Computed values

Task: estimate the DD-PBE0 on r²SCAN+rVV10 geometries result for perovskite-type BaTiO₃ in which aluminum replaces 1 of the titanium atoms and fluorine replaces 1 of the oxygen atoms in 8 formula units (most stable ordering identified (Cm), optimized at zero stress) (remark: not checked against measurements).
Answer: calculated band gap 3.43 eV

Task: estimate the r²SCAN+rVV10 result for rutile-structured TiO₂ ((100) film at -2% biaxial strain, space group Pnnm) (remark: not checked against measurements).
Answer: calculated band gap 2.36 eV

Q: What does HSE06 on r²SCAN+rVV10 geometries give for HfO₂:(V,N) in the polar Pca2₁ phase, 6.25% cation-site V and 3.12% anion-site N (zero stress, single Hf₃₀V₂O₆₂N₂ SQS, homogeneous polarization switching via Pbcm, O ions crossing the cation planes)?
A: The calculated band gap (at the transition state) is 3.78 eV.

Task: estimate the HSE result for wurtzite AlN doped with 6.25% B on the cation sites (unstressed, disorder represented by a single Al₄₅B₃N₄₈ quasirandom cell) (remark: this method missed its lab check).
Answer: calculated band gap (counting any defect levels) 5.67 eV

Task: estimate the r²SCAN result for the tetragonal P42/nmc phase of Hf₀.₅Zr₀.₅O₂ with Y (12.5% of cation sites) and Ge (6.25% of cation sites), charge-balanced by vacancies on 3.12% of the O sublattice (unstressed, disorder represented by a single Hf₁₃Zr₁₃Y₄Ge₂O₆₂ quasirandom cell) (remark: not checked against measurements).
Answer: calculated band gap (counting any defect levels) 4.35 eV

Q: What does HSE give for ZrO₂:(In,Nb) in the polar Pca2₁ phase, on 3.12% and 3.12% of cation sites respectively (unstressed, disorder represented by a single Zr₃₀InNbO₆₄ quasirandom cell) (remark: not checked against measurements)?
A: The calculated band gap (counting any defect levels) is 4.78 eV.

Task: estimate the GGA-PBEsol result for rutile TiO₂ with 2 Ti replaced by La and 1 oxygen vacancy in a supercell of 8 formula units (film orientation: (001), biaxial strain: 0%, space group: P1, configuration: lowest in energy found) (remark: not checked against measurements; the rutile cell is partly reconstructed).
Answer: calculated band gap 2.65 eV

Task: estimate the r²SCAN+rVV10 result for TiO₂ (anatase, 8 f.u.) with Mg on 1 of the Ti sites and 2 H in interstitial positions (space group P1, fully optimized lattice, most stable atomic arrangement found) (remark: not checked against measurements).
Answer: calculated band gap 2.44 eV

Task: estimate the r²SCAN result for polar orthorhombic (Pca21) ZrO2 with Sr on 6.25% of the cation sites and compensating vacancies on 3.12% of the O sites ((001) film at -2% biaxial strain, one quasi-random Zr30Sr2O62 cell) (remark: not checked against measurements).
Answer: calculated band gap (counting any defect levels) 4.06 eV

Q: What does r²SCAN give for Ti-doped monoclinic HfO₂ (P21/c) with 18.8% of cation sites substituted (unstressed, disorder represented by a single Hf₂₆Ti₆O₆₄ quasirandom cell) (remark: not checked against measurements)?
A: The calculated band gap (counting any defect levels) is 3.31 eV.

Q: What does GGA-PBEsol give for wurtzite Al₀.₇₅Sc₀.₂₅N doped with 8.33% Ga on the cation sites ((0001)-oriented film at +1% biaxial strain, single Al₃₂Sc₁₂Ga₄N₄₈ special quasirandom structure) (remark: the same calculation in HSE06 missed its lab check)?
A: The calculated band gap (counting any defect levels) is 3.24 eV.

Task: estimate the r²SCAN+rVV10 result for the non-polar Pbcn phase of Hf₀.₅Zr₀.₅O₂ with 6.25% of the cations replaced by Ce (in-plane lattice fixed to the polar phase's (111) plane at +3% biaxial strain, most stable orientation of this phase, one Hf₁₅Zr₁₅Ce₂O₆₄ special quasirandom structure) (remark: not checked against measurements).
Answer: calculated band gap (counting any defect levels) 2.41 eV

Task: estimate the r²SCAN result for hexagonal GaN (layered, basal planes fixed flat) with 12.5% Zn cation-site occupancy and a compensating N-site vacancy fraction of 4.17% (unstressed, disorder represented by a single Ga₄₂Zn₆N₄₆ quasirandom cell) (remark: the same calculation in HSE06 missed its lab check).
Answer: calculated band gap (counting any defect levels) 0.61 eV

Task: estimate the HSE06 on r²SCAN+rVV10 geometries result for polar orthorhombic (Pca21) HfO2 with Al on 3.12% of the cation sites, Sc on 3.12% of the cation sites and compensating vacancies on 1.56% of the O sites (stress-free, one quasi-random Hf30AlScO63 cell) (remark: not checked against measurements).
Answer: calculated band gap (counting any defect levels) 5.37 eV

Q: What does HSE06 on r²SCAN+rVV10 geometries give for ZrO₂ in the tetragonal P42/nmc phase with 3.12% lutetium and 3.12% tantalum substitution on the cation sublattice (unstressed, disorder represented by a single Zr₃₀LuTaO₆₄ quasirandom cell) (remark: not checked against measurements)?
A: The calculated band gap (counting any defect levels) is 5.55 eV.

Q: What does HSE06 on r²SCAN+rVV10 geometries give for polar orthorhombic (Pca21) ZrO2 with Y on 6.25% of the cation sites and compensating vacancies on 1.56% of the O sites (clamped to the polar phase's (001) plane at -2% biaxial strain, in its own lowest orientation, one quasi-random Zr30Y2O63 cell) (remark: not checked against measurements)?
A: The calculated band gap (counting any defect levels) is 4.87 eV.

Q: What does HSE06 on r²SCAN+rVV10 geometries give for wurtzite ZnO with Mg on 25% of the cation sites, with the dopants confined to every second basal plane (stress-free, Zn36Mg12O48 cell, uniform polarization reversal through the layered hexagonal structure)?
A: The calculated band gap (at the transition state) is 3.09 eV.

Q: What does r²SCAN+rVV10 give for Sc-doped wurtzite AlN (50% of cations replaced), dopants in full columns along [0001] (fully relaxed Al₂₄Sc₂₄N₄₈ supercell) (remark: the same calculation in HSE06 missed its lab check)?
A: The calculated band gap (counting any defect levels) is 2.96 eV.

Q: What does DFT-LDA give for perovskite-type SrTiO₃ in which yttrium replaces 1 of the titanium atoms and fluorine replaces 1 of the oxygen atoms in 4 formula units (space group P1, fully optimized lattice, most stable atomic arrangement found) (remark: not checked against measurements)?
A: The calculated band gap is 2.23 eV.

Task: estimate the GGA-PBEsol result for tetragonal (P42/nmc) Hf0.5Zr0.5O2 with Ga on 12.5% of the cation sites and compensating vacancies on 3.12% of the O sites (stress-free, one quasi-random Hf14Zr14Ga4O62 cell) (remark: not checked against measurements; the tetragonal cell is distorted, and is tetragonal only on average).
Answer: calculated band gap (counting any defect levels) 3.68 eV

Q: What does r²SCAN+rVV10 give for hexagonal AlN (layered, basal planes fixed flat) with 12.5% Be cation-site occupancy and a compensating N-site vacancy fraction of 4.17% (unstressed, disorder represented by a single Al₄₂Be₆N₄₆ quasirandom cell) (remark: the same calculation in HSE06 missed its lab check)?
A: The calculated band gap (counting any defect levels) is 1.54 eV.

Task: estimate the HSE06 on r²SCAN+rVV10 geometries result for polar orthorhombic (Pca21) HfO2 ((011) film at -1% biaxial strain, uniform polarization reversal with oxygen crossing the cation planes, through Pbcm).
Answer: calculated band gap (at the transition state) 5.95 eV

Task: estimate the r²SCAN+rVV10 result for beryllium-substituted zincblende Al₀.₆₇Sc₀.₃₃N with a cation-site dopant fraction of 6.25% balanced by vacancies at 2.08% of the nitrogen positions (unstressed, disorder represented by a single Al₂₉Sc₁₆Be₃N₄₇ quasirandom cell) (remark: the same calculation in HSE06 missed its lab check).
Answer: calculated band gap (counting any defect levels) 1.71 eV

Q: What does r²SCAN+rVV10 give for perovskite-structured BaZrO₃ ((001) film at +3% biaxial strain, space group Ima2) (remark: not checked against measurements; its symmetry isn't settled)?
A: The calculated band gap is 3.50 eV.